First-principles data

PBEsol+SOC predicts that rock salt aluminium arsenide(001) (Fm-3m, No. 225) (film thickness 5.2 Å) has a work function of 5.06 eV.
GGA-PBEsol gives BaTl₂(10-10) (P6₃/mmc, No. 194) (film thickness 4.5 Å) a work function of 3.19 eV.
RPBE+D3 gives ordered GaP₀.₅Sb₀.₅(11-20) (R-3m, No. 166) (film thickness 7.4 Å) a work function of 4.15 eV.
LDA gives a 2D sheet of WMo₂SnTe₈ (Pm, No. 6) (layer count 2) (remark: doubtful) a work function of 4.75 eV.
GGA-PBE predicts that the (100) surface of ZrGeSb (P4/nmm) (9.5 Å film) has a work function of 4.06 eV.
optB86b-vdW predicts that monoclinic cobalt monogermanide(100) (film thickness 5.8 Å) has a work function of 4.61 eV.
GGA-PBEsol predicts that ordered HfSi₀.₅Sn₀.₅(010) (P2₁/m, No. 11) (film thickness 3.9 Å) has a work function of 4.33 eV.
SCAN gives the (001) surface of FePtSi2 (P21) (14.1 Å film) (remark: doubtful) a work function of 5.06 eV.
optB86b-vdW predicts that Si₂CGe(11-20) (R3m, No. 160) (film thickness 6.9 Å) has a work function of 4.59 eV.
GGA-PBE predicts that rock salt titanium(III) nitride(001) (film thickness 10.5 Å) has a work function of 2.71 eV. In the lab, TiN (Fm-3m) shows a work function of 4.5 eV.
r²SCAN predicts that AlCu(100) (C2/m, No. 12) (film thickness 7.6 Å) has a work function of 4.60 eV.
GGA-PBEsol predicts that the (11-20) surface of WSiC2 (R3m) (4.7 Å film) has a work function of 4.77 eV.
r²SCAN predicts that TiPtSi₂(010) (Pmc2₁, No. 26) (film thickness 9.4 Å) has a work function of 4.85 eV.
r²SCAN gives the (11-20) face of distrontium nitride (Sr₂N) (R-3m, No. 166) (film thickness 3.8 Å) a work function of 1.80 eV.
r²SCAN gives the (110) surface of rock-salt LaAs (Fm-3m) (15.3 Å film) a work function of 3.32 eV.
GGA-PBE predicts that a sheet of Sb8PTe11 (remark: doubtful) has a work function of 4.99 eV.
GGA-PBE predicts that Cu₃Pt(111) (Pm-3m, No. 221) (film thickness 6.5 Å) has a work function of 5.08 eV.
rev-vdW-DF2 gives a (001) film of MoSi2 (about 8 Å thick, with Al for the outermost Si) a work function of 3.59 eV.
r²SCAN gives PdSn₄(110) (Ccce, No. 68) (film thickness 8.4 Å) a work function of 4.31 eV.
WC gives a (010) film of TaNb3Ru4 (about 12 Å thick (on the ordered crystal's own axes), with W for the outermost Nb) a work function of 4.85 eV.
r²SCAN gives Cu3Au-type PtNi₃(111) (film thickness 8.4 Å) a work function of 4.83 eV.
LDA predicts that a 2D sheet of ordered GeSb₂Se₀.₅Te₃.₅ (Cm, No. 8) (layer count 2) (remark: doubtful) has a work function of 5.22 eV.
GGA-PBE gives B20 cobalt monosilicide(001) (film thickness 8.9 Å) a work function of 4.52 eV. Experimentally, CoSi (P213) has a work function of 4.87 eV (polycrystal).
r²SCAN predicts that the (100) surface of Fe4Co (C2/m) (10.4 Å film) (remark: doubtful) has a work function of 4.56 eV.
r²SCAN gives marcasite-type ruthenium diarsenide(010) (film thickness 9.3 Å) (remark: doubtful: the k-mesh, or the interpolation on it, may be too coarse) a work function of 5.02 eV.
GGA-PBEsol gives ordered Hf₀.₅Ti₀.₅N(11-20) (P-6m2, No. 187) (film thickness 4.5 Å) a work function of 3.74 eV.
PBE+D4 predicts that a film with its surfaces parallel to the (11-20) planes of AuCd (≈8 Å thick, Cd → Li substitution at the outermost Cd sites) has a work function of 3.78 eV.
GGA-PBE gives AgAl(10-10) (P-3m1, No. 164) (film thickness 5.1 Å) a work function of 4.42 eV.
GGA-PBE gives a film with its surfaces parallel to the (111) planes of nickel (Ni) (≈10 Å thick, Ni → Au substitution at the outermost Ni sites) a work function of 4.99 eV.
GGA-PBE gives the (11-20) surface of PtSTe (P3m1) (9.6 Å film) a work function of 5.02 eV.
GGA-PBEsol predicts that the (010) surface of BaPd2SbBi (Pmm2) (7.3 Å film) has a work function of 3.48 eV.
GGA-PBE predicts that Ti₂MnCo(110) (P4/mmm, No. 123) (film thickness 4.2 Å) has a work function of 4.06 eV.